Compound & Case & Method & Remark & Shift of the vacuum level from the unmodified surface (against the potential deep in the slab) [eV] \\
\hline
a rearranged form of hydroxylated tetragonal SrTiO3(001), SrO-ended, with OH that bridge two Sr and lattice OH, after replacing 3.3 OH per nm² by Br & 1.21 nm² cell & HSE06//r2SCAN+rVV10 & - & 2.91 \\
initially bare GaN(10-10), after replacing 2 N by 3 O at 1.0 places per nm² & cell area 0.99 nm² & RPBE//r2SCAN+rVV10 & - & 0.48 \\
fluorine-modified α-Al$_2$O$_3$(1$\bar{1}$02) (8.2 O/nm² of the bare surface replaced, each by 2 F) & cell area 1.22 nm² & r2SCAN+rVV10 & a rebuilt layer, which a real surface needn't reach & 2.19 \\
m-WO$_3$(001), clean before modification, with 0.9 O nm⁻² converted to 2 Br each & cell area 1.08 nm² & HSE06//r2SCAN+rVV10 & - & 0.23 \\
HCl-modified AlN(0001) (8.0 HCl adsorbed per nm², top Al initially 75% OH-capped and 25% H$_2$O-capped) & cell area 1.00 nm² & RPBE//r2SCAN+rVV10 & a rebuilt layer, which a real surface needn't reach; the polar slab has an unscreened field; the starting surface has a lower form & 1.51 \\
rearranged, initially bare m-ZrO$_2$(001) slab with O replaced at an areal density of 0.9 nm⁻² by 2 F per O & cell area 1.07 nm² & r2SCAN+rVV10 & a rebuilt layer, which a real surface needn't reach & -0.08 \\